Calculated properties

Compound; Symmetry; Functional; E_surf [J/m²]
chalcopyrite CdGeAs2 (110); I-42d; r2SCAN+rVV10; 0.70